Simulation summary

1. GaAl4AsSb4 (space group P1), Zn_Al (site 1 of 4), 1-in-12 replacement: r²SCAN lattice parameter a 4.271 Å, cell length b 6.075 Å, c-axis length 11.36 Å, doped-site bond distance d_avg, averaged over the 4 nearest neighbours 2.582 Å, relative change in volume per atom -0.372 %
2. Sc2In3Al3N8 (space group Cm), neutral In_Al (site 3 of 3), 32-site supercell: GGA-PBE average outward displacement of the defect's nearest neighbors 0.199 Å, largest displacement magnitude among host-lattice atoms 0.210 Å
3. α-Si3N4, O_N (site 2 of 4), 1-in-16 replacement: PBE+D3 (remark: doubtful: it includes the strain energy of another functional's geometry) substitutional energy 1.3 eV
4. SrSi2(11-20) slab (space group P-3m1), 4.0-Å-thick slab: GGA-PBEsol average distance from each atom to its closest neighbor 2.663 Å, film thickness measured between the outermost atomic centers 2.046 Å, closest atom–atom distance 2.299 Å
5. Ge5Sn3 (space group Pm), Ga substituting for Sn (site 3 of 3), 16.7% Ga: GGA-PBEsol near-Fermi-level density of states (DOS, window half-width ≈ 0.4 eV) 0.158 states/eV per atom
6. Ge3C(11-20) slab (space group P-6m2), 9.1-Å-thick slab: GGA-PBE (remark: doubtful) electron work function 4.3 eV
7. SnSi5Ge5C (space group Pm): LAK theoretical band gap Eg 0.0 eV
8. Bi3SbTe6, 2D sheet: optB88-vdW conduction band minimum below the vacuum level 4.6 eV
9. C15 Laves phase BaPd2 (space group Fd-3m), Li substituting for Pd, 1 in 16: r²SCAN substitutional energy 1.0 eV
10. TiBrCl3 (space group P1): LDA (remark: doubtful) orientationally averaged effective hole mass (harmonic average) 1.384 m_0
11. CdIn3(0001) slab (space group P63/mmc), 8.1-Å-thick slab: GGA-PBEsol (remark: doubtful) density of states at the Fermi level 0.668 states/eV per atom
12. Zn2GaAl3O8 (space group R-3m), Cu_Zn, 1-in-4 replacement: GGA-PBEsol total spin moment per cell 0.998 μB, largest single-site spin moment (m_max) 0.618 μB
13. wurtzite HgTe(10-10) slab, 8.0-Å-thick slab: GGA-PBEsol average distance from each atom to its closest neighbor 2.752 Å, film thickness measured between the outermost atomic centers 5.784 Å, closest atom–atom distance 2.712 Å
14. hexagonal La2O3 (space group P-3m1), neutral v_O (6-fold site), 30-site supercell: HSE06@PBE theoretical largest eigenvalue gap in the neighborhood of the Fermi level 3.926 eV, theoretical energy of the lowest unoccupied state relative to the highest occupied state 1.282 eV [expt.: undoped La2O3 (P-3m1): band gap 6.0 eV (indirect, approximate)]
15. ZnAlGaSe4 (space group I-4): MACE-MPA-0 (machine-learned potential) isotropic shear modulus μ (Hill approximation) 24.08 GPa, Young's modulus (Voigt–Reuss–Hill average) 60.57 GPa, elastic tensor component C11 61.19 GPa, elastic tensor component C12 28.69 GPa, elastic tensor component C13 33.01 GPa, elastic tensor component C33 63.14 GPa
16. MnGaGe (space group P4/nmm), (001) surface, 11.7 Å film: GGA-PBE near-Fermi-level density of states (DOS, window half-width ≈ 0.2 eV) 0.503 states/eV per atom, largest single-site spin moment (m_max) 2.195 μB
17. Al2O3(11-20) slab (space group R-3), 7.2-Å-thick slab: PBE0@PBE theoretical band gap Eg 6.1 eV [expt.: bulk Al2O3 (α, R-3c): band gap 8.8 eV (300 K)]
18. WMoS4, 2D sheet: LDA (remark: doubtful: it includes the strain energy of another functional's geometry) enthalpy of formation -1.0 eV per atom
19. zincblende CdS(110) slab (space group F-43m), 8.4-Å-thick slab: GGA-PBE theoretical direct band gap 1.667 eV [expt.: bulk CdS (sphalerite, F-43m): band gap 2.42 eV (298 K)]
20. MgS (space group P3m1), neutral Mg vacancy (site 3 of 8), 64-atom cell: GGA-PBE total spin moment per cell 2 μB, largest single-site spin moment (m_max) 0.375 μB
21. GaAlN2(11-20) slab (space group P3m1), 9.4-Å-thick slab: GGA-PBE ionisation energy 5.8 eV
22. InSb2Ga6Al3P12 (space group C2): r²SCAN near-Fermi-level density of states (DOS, window half-width ≈ 0.4 eV) 0.117 states/eV per atom
23. H5P3O10 (space group P-1): r2SCAN+D3(BJ) conduction-band effective mass 0.52 m_0
24. PdNiSi2(010) slab (space group P21/m), 5.1-Å-thick slab: GGA-PBEsol surface energy γ 1.8 J/m^2